Calculated properties

amorphous form of InGaZnO$_4$, O atom (neighbours Ga at 1.84 Å (which has 5 O), Ga at 1.85 Å (4 O), Zn at 1.91 Å (4 O)), defect-free, quenched sample 7, 1 eV broadening, energy scale calibrated to ZnO's measured peak; r2SCAN with a full core hole (remark: not checked against measurements; a learned potential made the glass); maximum cross-section σ$_{max}$ of the 1st of 2 O K-edge absorption peaks 1.36 Mb; maximum cross-section σ$_{max}$ of O K-edge absorption peak 2 of 2 1.21 Mb